We ran DFT-PBEsol on GaAl₂SbP₂ in Cm and found that its volume is 22.8 Å³/atom. When ScAlIn in F-43m is calculated with DFT-PBEsol, the E_f is -0.14 eV/atom. We ran PBEsol+D3 on Sb₃O₄Br in P4/mmm and found that its min. optical phonon freq. at Γ (imag. as negative) is 70.25 cm^-1. When NiAu3 in P4/mmm is calculated with DFT-r2SCAN, the near-Fermi-level density of states (DOS, window half-width ≈ 0.2 eV) is 0.569 states/eV per atom, the Drude plasma energy ħω_p averaged over directions is 5.932 eV, the basal-plane Drude plasma energy ħω_p is 5.856 eV, the c-axis unscreened plasma energy is 6.081 eV, the direction-averaged ρλ is 10.37 10⁻¹⁶ Ω m² and the ab-plane ρ × λ is 10.48 10⁻¹⁶ Ω m².